Task: estimate the PET-OMAD-S (machine-learned potential) result for ScVB2 (scandium vanadium boride) [Pmn21, orthorhombic].
Answer: B0 176 GPa

Task: estimate the DFT-r2SCAN result for CdI2-type FeI2 (remark: not the ground state).
Answer: net magnetization 1.33 Bohr magnetons per atom

Task: estimate the DFT-r2SCAN result for a neutral As vacancy (V_As) in Al3PAsSb [P3m1, trigonal] (24-atom simulation cell) (remark: doubtful: the moment doesn't fit the electron count, so bands are partly filled on this k-mesh).
Answer: total magnetization of the cell 0.776 μB and maximum local spin moment 0.054 μB

Q: What does DFT-PBEsol give for the (001) surface of rock-salt LaP [Fm-3m] (9.1 Å film)?
A: The WF is 3.52 eV.

Task: estimate the PET-MAD-S 1.6 (machine-learned potential) result for a (001)-oriented surface of CaI2 (calcium iodide) [Pnnm, orthorhombic] (13.7 Å thick layer).
Answer: γ_surf 0.30 J m⁻²

Q: What does DFT-PBE give for a Mo-for-W substitution (Mo_W) in Ta-W compound TaW [Cmmm, orthorhombic] (12.5% Mo-doped)?
A: The N(E) within ~0.4 eV of EF is 0.726 states/eV per atom.

Q: What does DFT-r2SCAN give for the (100) surface of ScIn2N3 [Cmc21] (16.0 Å film)?
A: The mean distance to the closest neighbouring atom is 2.105 Å, the slab thickness d between the centres of the outermost atoms is 14.08 Å and the shortest nearest-neighbor distance is 2.061 Å.

Q: What does DFT-PBEsol give for a (100)-oriented surface of Ta-Ga compound Ta2Ga3 [P4/m, tetragonal] (22.1 Å thick layer)?
A: The N(E) within ~0.2 eV of EF is 0.482 states/eV per atom.